Computed values

## amorphous In-Ga-O with In:Ga = 3:1, H atom (of a hydroxyl; nearest O at 0.974 and 1.93 Å; its O has Ga at 2.11 Å (which has 6 O), In at 2.27 Å (6 O), In at 2.57 Å (6 O)) at interstitial H (charge +1; as a hydroxyl; nearest metals Ga at 2.4 Å, In at 2.6 Å, In at 2.7 Å, In at 2.8 Å and In at 3.1 Å)
r2SCAN meta-GGA results
remark: such values missed their lab check, which had only other elements; a learned potential made the glass
quadrupole coupling C_Q of ²H: 0.268 MHz
field-gradient asymmetry η: 0.02

## amorphous In-Ga oxide (In:Ga = 1:2), H atom (of a hydroxyl; nearest O at 0.970 and 2.18 Å; its O has Ga at 1.96 Å (which has 4 O), Ga at 2.23 Å (5 O), In at 2.38 Å (6 O)) at an O vacancy holding two H (charge +2; as one H on metal and a hydroxyl; the missing O was bonded to 3 Ga; nearest metals Ga at 1.8 Å, Ga at 2.3 Å, Ga at 2.7 Å, Ga at 3.0 Å and Ga at 3.0 Å)
LAK on r2SCAN geometries results
remark: such values missed their lab check, which had only other elements; a learned potential made the glass
quadrupole coupling C_Q of ²H: 0.283 MHz
field-gradient asymmetry η: 0.05

## amorphous In-Ga-Zn oxide (In:Ga:Zn = 1:3:6), H atom (neighbours Zn at 1.71 Å (which has 3 O), Zn at 1.74 Å (3 O); nearest O at 2.61 and 2.93 Å) at an O vacancy holding two H (charge 0; as two H on metals; the missing O was bonded to 4 Zn; nearest metals Zn at 1.8 Å, Zn at 2.1 Å, Zn at 2.4 Å, Zn at 2.8 Å and Ga at 3.4 Å)
HSE06 on r2SCAN geometries results
remark: such values missed their lab check, which had only other elements; a learned potential made the glass
quadrupole coupling C_Q of ²H: -0.037 MHz
field-gradient asymmetry η: 0.64

## amorphous In-Zn-O with In:Zn = 1:2, H atom (neighbours In at 1.88 Å (which has 4 O), Zn at 2.00 Å (4 O), In at 2.24 Å (5 O); nearest O at 2.51 and 2.54 Å) at interstitial H (charge -1; as H on metal; nearest metals In at 1.9 Å, Zn at 2.0 Å, In at 2.2 Å, In at 3.2 Å and In at 3.2 Å)
r2SCAN meta-GGA results
remark: such values missed their lab check, which had only other elements; a learned potential made the glass; usually not the lowest form at this charge; the sign means little, as η is near 1
quadrupole coupling C_Q of ²H: 0.033 MHz
field-gradient asymmetry η: 0.89

## amorphous In-Zn-O with In:Zn = 1:5, H atom (neighbours In at 1.78 Å (which has 5 O); nearest O at 2.61 and 2.73 Å) at interstitial H (charge -1; as H on metal; nearest metals In at 1.8 Å, Zn at 2.7 Å, In at 2.8 Å, Zn at 2.9 Å and Zn at 2.9 Å)
LAK on r2SCAN geometries results
remark: such values missed their lab check, which had only other elements; a learned potential made the glass; usually not the lowest form at this charge; includes a lasting rearrangement of the glass
quadrupole coupling C_Q of ²H: 0.048 MHz
field-gradient asymmetry η: 0.05

## amorphous mixed oxide of indium, gallium and zinc in the atomic proportions 5:1:6, H atom (neighbours Zn at 1.66 Å (which has 3 O), Zn at 1.71 Å (3 O); nearest O at 2.60 and 2.64 Å) at an O vacancy holding one H (charge -1; as H on metal; the missing O was bonded to 1 In, 1 Ga and 2 Zn; nearest metals Ga at 1.5 Å, Zn at 1.9 Å, In at 2.0 Å, Zn at 2.7 Å and Zn at 2.8 Å)
HSE06 on r2SCAN geometries results
remark: such values missed their lab check, which had only other elements; a learned potential made the glass; it may ionize in a larger cell; metals trap two of the electrons, and in HSE06 such forms are almost never as stable as charge +1
quadrupole coupling C_Q of ²H: 0.068 MHz
field-gradient asymmetry η: 0.38

## amorphous mixed oxide of indium, gallium and zinc in the atomic proportions 1:4:1, H atom (neighbours In at 1.84 Å (which has 5 O), Zn at 1.92 Å (3 O); nearest O at 2.73 and 2.75 Å) at an O vacancy holding one H (charge -1; as H on metal; the missing O was bonded to 1 In, 2 Ga and 1 Zn; nearest metals Zn at 2.1 Å, In at 2.2 Å, Ga at 2.2 Å, Ga at 2.8 Å and Zn at 3.1 Å)
LAK on r2SCAN geometries results
remark: such values missed their lab check, which had only other elements; a learned potential made the glass; it may ionize in a larger cell; metals trap two of the electrons, and in HSE06 such forms are almost never as stable as charge +1
quadrupole coupling C_Q of ²H: 0.050 MHz
field-gradient asymmetry η: 0.19

## amorphous Ga-Zn-O with Ga:Zn = 1:1, H atom (neighbours Ga at 1.65 Å (which has 3 O), Zn at 1.84 Å (3 O); nearest O at 2.63 and 2.71 Å) at an O vacancy holding one H (charge -1; as H on metal; the missing O was bonded to 2 Ga and 2 Zn; nearest metals Ga at 1.7 Å, Zn at 2.1 Å, Ga at 2.3 Å, Zn at 2.4 Å and Zn at 2.8 Å)
r2SCAN meta-GGA results
remark: such values missed their lab check, which had only other elements; a learned potential made the glass; it may ionize in a larger cell; metals trap two of the electrons
quadrupole coupling C_Q of ²H: 0.064 MHz
field-gradient asymmetry η: 0.31